First-principles data

Ni6PGaSn (P-6) / PET-OMat-S (machine-learned potential) / shear modulus (VRH average) 49.11 GPa / polycrystalline Young's modulus (Hill) 133.4 GPa / highest phonon frequency at q = 0 for the cell used in the calculation 421.9 cm-1 / excess enthalpy over a mechanical mixture of P-62m Ni6PSn2 and P-62m Ni6PGa2 6.340 meV/atom
Sn2Si5C (P-42m) / PET-OMat-S (machine-learned potential) / shear modulus (VRH average) 31.79 GPa / polycrystalline Young's modulus (Hill) 84.27 GPa / highest phonon frequency at q = 0 for the cell used in the calculation 541.9 cm-1 / isotropic Poisson ratio (VRH) 0.326 / Vickers hardness predicted by an empirical model 4.800 GPa / polycrystalline longitudinal sound velocity 5.585 km s⁻¹
HfZrAs4 (Pmn2_1) / PET-OMat-S (machine-learned potential) / shear modulus (VRH average) 66.44 GPa / polycrystalline Young's modulus (Hill) 166.2 GPa
CoCu2 (I4/mmm) / SevenNet-l3i5 (machine-learned potential) / shear modulus (VRH average) 52.46 GPa / polycrystalline Young's modulus (Hill) 144.0 GPa / C11 297.1 GPa / C12 85.08 GPa / C13 161.9 GPa / C33 295.8 GPa
GaScO3 (R-3) / MACE-MPA-0+D3(BJ) (machine-learned potential) / shear modulus (VRH average) 76.62 GPa / polycrystalline Young's modulus (Hill) 202.5 GPa / C11 315.1 GPa / C12 158.8 GPa / C13 119.6 GPa / C33 285.8 GPa
Sc2YInO6 (R3) / DFT-LDA / shear modulus (VRH average) 73.91 GPa / polycrystalline Young's modulus (Hill) 194.8 GPa / highest phonon frequency at q = 0 for the cell used in the calculation 649.7 cm-1 / excess enthalpy over a mechanical mixture of R3c ScInO3 and R3c ScYO3 11.81 meV/atom / isotropic Poisson ratio (VRH) 0.318 / polycrystalline longitudinal sound velocity 7.203 km s⁻¹
SrSi2 (strontium disilicide) (P4_332) / GGA-PBE / shear modulus (VRH average) 30.94 GPa / polycrystalline Young's modulus (Hill) 78.93 GPa / C11 82.36 GPa / C12 46.67 GPa / C44 44.73 GPa / isotropic Poisson ratio (VRH) 0.275
rocksalt calcium selenide / r2SCAN meta-GGA / shear modulus (VRH average) 36.83 GPa / polycrystalline Young's modulus (Hill) 89.23 GPa / C11 115.3 GPa / C12 19.60 GPa / C44 30.89 GPa / isotropic Poisson ratio (VRH) 0.211
Al4SnSiO10 (Amm2) / rigid-ion Morse (force field) (remark: doubtful: it relaxed to a cell whose proportions differ from the given one's by over 8%) / shear modulus (VRH average) 74.89 GPa / polycrystalline Young's modulus (Hill) 199.5 GPa / highest phonon frequency at q = 0 for the cell used in the calculation 959.4 cm-1 / isotropic Poisson ratio (VRH) 0.332 / polycrystalline longitudinal sound velocity 8.345 km s⁻¹ / polycrystalline shear wave velocity 4.185 km s⁻¹
YGaO3 (R32) / r2SCAN meta-GGA / shear modulus (VRH average) 68.09 GPa / polycrystalline Young's modulus (Hill) 181.4 GPa / C11 303.8 GPa / C12 154.0 GPa / C13 125.1 GPa / C33 227.0 GPa
Hg2SSe (Pmn2_1) / Stillinger-Weber (force field) / shear modulus (VRH average) 21.32 GPa / polycrystalline Young's modulus (Hill) 57.14 GPa / isotropic Poisson ratio (VRH) 0.340 / polycrystalline longitudinal sound velocity 3.314 km s⁻¹ / polycrystalline shear wave velocity 1.632 km s⁻¹ / Debye temperature from elastic constants 182.9 K
Zn3CdO4 (P-43m) / GGA-PBE / shear modulus (VRH average) 32.86 GPa / polycrystalline Young's modulus (Hill) 90.23 GPa / highest phonon frequency at q = 0 for the cell used in the calculation 491.5 cm-1 / excess enthalpy over a mechanical mixture of F-43m ZnO and F-43m CdO 22.52 meV/atom